## elemental ruthenium (P63/mmc), (0001) cleavage with As replacing Ru atoms at the fracture plane, Γ_As = 3.95 nm⁻² (1 per 4 primitive 2D cells), cell charge q = 0, cleaved between atomic planes spaced by 2.13 Å
r²SCAN results
remark: r2SCAN probably overstates the clean faces' magnetism
max. atomic magnetic moment (rigid opening displacement δ = 0.65 Å): 0.40 μB
max. atomic magnetic moment (rigid opening displacement δ = 0.9 Å): 0.52 μB
max. atomic magnetic moment (rigid opening displacement δ = 1.4 Å): 0.60 μB
max. atomic magnetic moment (rigid opening displacement δ = 2.2 Å): 0.63 μB
largest magnetic moment on any atom after complete rigid separation: 0.62 μB

## Al3Hf (I4/mmm), isolated [100] nanowire with a diameter of 1.49 nm, made, tI8 D0₂₂ lattice, 40 atoms per period along the axis, as Al30Hf10
RPBE on rescaled r2SCAN geometries results
remark: partly reconstructed from the ideal cut; functionals differ widely on its moments
maximum atomic magnetic moment: 0.17 μB
minimum local magnetic moment (negative if antiparallel to the largest): -0.01 μB
net total of the atom-resolved magnetic moments (40-atom cell): 0.33 μB

## titanium (P63/mmc), freestanding 1.16-nm-thick (0001)-oriented thin film, thickness of 5 atomic planes
RPBE on rescaled r2SCAN geometries results
remark: functionals differ widely on its moments
maximum atomic magnetic moment: 0.71 μB
minimum local magnetic moment (negative if antiparallel to the largest): -0.71 μB
net total of the atom-resolved magnetic moments (5-atom cell): 0.00 μB

## metallic rhodium (Fm-3m), isolated [110] nanowire with a diameter of 1.67 nm, made, 43 atoms per period
PBEsol on rescaled r2SCAN geometries results
remark: functionals differ widely on its moments
maximum atomic magnetic moment: 0.00 μB

## titanium monosilicide (Pnma), isolated [100] nanowire with a diameter of 1.02 nm, made, 36 atoms per unit cell, composition Ti18Si18
r²SCAN results
remark: magnetic here, unlike the bulk, perhaps spuriously; functionals differ widely on its moments
maximum atomic magnetic moment: 0.55 μB
minimum local magnetic moment (negative if antiparallel to the largest): -0.21 μB
net total of the atom-resolved magnetic moments (36-atom cell): 1.75 μB

## cobalt disilicide (Fm-3m), freestanding 1.24-nm-thick (100)-oriented thin film, thickness 9 atomic layers, two Si-terminated surfaces, plus an ordered top-side O adlayer, areal density 7.1 at./nm²
PBEsol on rescaled r2SCAN geometries results
maximum atomic magnetic moment: 0.19 μB
minimum local magnetic moment (negative if antiparallel to the largest): 0.00 μB
net total of the atom-resolved magnetic moments (15-atom cell): 0.33 μB

## tantalum monoarsenide (I41md), isolated [100] nanowire with a diameter of 1.86 nm, made, 54 atoms per unit cell, composition Ta27As27
PBEsol on rescaled r2SCAN geometries results
remark: partly reconstructed from the ideal cut
maximum atomic magnetic moment: 0.40 μB
minimum local magnetic moment (negative if antiparallel to the largest): -0.06 μB
net total of the atom-resolved magnetic moments (54-atom cell): 0.38 μB

## tungsten monocarbide (P-6m2), isolated [2-1-10] nanowire with a diameter of 1.86 nm, made, 76 atoms per unit cell, composition W38C38
r²SCAN results
remark: magnetic here, unlike the bulk, perhaps spuriously
maximum atomic magnetic moment: 0.49 μB
minimum local magnetic moment (negative if antiparallel to the largest): -0.34 μB
net total of the atom-resolved magnetic moments (76-atom cell): 0.62 μB

## molybdenum (Im-3m), (100) cleavage with Pt replacing Mo atoms at the fracture plane, Γ_Pt = 2.52 nm⁻² (1 per 4 primitive 2D cells), cell charge q = 0, cleaved between atomic planes spaced by 1.58 Å
r²SCAN results
remark: r2SCAN probably overstates the clean faces' magnetism
max. atomic magnetic moment (rigid opening displacement δ = 2.2 Å): 0.59 μB
largest magnetic moment on any atom after complete rigid separation: 0.64 μB

## titanium monoaluminide (P4/mmm), freestanding 1.83-nm-thick (110)-oriented thin film, orientation relative to the four-atom cell axes, 13 atomic planes with aluminum as the outermost plane on each side
r²SCAN results
remark: magnetic here, unlike the bulk, perhaps spuriously; functionals differ widely on its moments
maximum atomic magnetic moment: 0.73 μB
minimum local magnetic moment (negative if antiparallel to the largest): -0.22 μB
net total of the atom-resolved magnetic moments (13-atom cell): 0.99 μB

## Co (P63/mmc), free-standing 3.96 nm thick (0001) film, 20 atomic layers
r2SCAN on rescaled PBEsol geometries results
maximum atomic magnetic moment: 1.88 μB
minimum local magnetic moment (negative if antiparallel to the largest): 1.79 μB
net total of the atom-resolved magnetic moments (20-atom cell): 36.20 μB

## Si3N4 (P63/m), cleavage on the (11-21) plane, β-Si3N4-type structure, cut between atomic planes 0.52 Å apart, with Si outermost on both sides
r²SCAN results
max. atomic magnetic moment (rigid opening displacement δ = 1.9 Å): 0.46 μB
max. atomic magnetic moment (rigid opening displacement δ = 2.6 Å): 0.50 μB
max. atomic magnetic moment (rigid opening displacement δ = 3.6 Å): 0.54 μB
largest magnetic moment on any atom after complete rigid separation: 0.54 μB